Simulation summary

Formula	Symmetry	System	Theory	Remark	Result
amorphous In-Zn mixed oxide with a molar In-to-Zn ratio of 1:3	-	O atom (bonded to 4 Zn; 3.79 Å from the defect) at an O vacancy holding one H (charge +1; as H on metal; the missing O was bonded to 4 Zn; nearest metals Zn at 1.9 Å, Zn at 2.0 Å, Zn at 2.0 Å, Zn at 3.0 Å and Zn at 3.5 Å)	HSE06 on r2SCAN geometries	such values missed their lab check; a learned potential made the glass	C_Q(¹⁷O) 1.62 MHz
wurtzite AlN	P63mc	C on N's site next to Ca on Al's site, charge +1, spin 1/2, about Cs symmetry, nucleus: Al with 3 N at 1.87 Å and 1 C at 1.97 Å, 3.3 Å from the atom with the most spin	r2SCAN on HSE06 geometries	this charge is never the stable one; the isotropic part lacks core polarization	isotropic ²⁷Al HFCC 5.16 MHz; b(²⁷Al) = (A_∥ − A_iso)/2 -1.20 MHz
wurtzite GaN	-	Sn–Fe complex (Sn_Ga–Fe_Ga), charge 0, spin 2, about Cs symmetry, nucleus: Ga with 4 N at 1.92 to 1.96 Å, 3.26 Å from the atom with the most spin, mean of 2 alike	r2SCAN on HSE06 geometries	the isotropic part lacks core polarization; in a test radical the isotropic part was over 25% off the all-electron value	gallium-69 contact hyperfine constant 5.59 MHz; Ga-69 dipolar hyperfine constant A_dip (A∥ = A_iso + 2A_dip) 0.64 MHz
TaN	P-6m2	Os diffusion via vacancies, substitutional on the N site, paired with a N vacancy, chemical potentials limited by the elemental phases or spontaneous vacancy formation, competing compounds neglected	optB86b-vdW on r2SCAN geometries	the same calculation in r2SCAN missed its lab check; may not be converged with the cell's size; diffusion in real samples may be far faster	activation energy of diffusion with equilibrium vacancies, Ta-rich 3.77 eV; activation energy of diffusion with equilibrium vacancies, N-rich 6.44 eV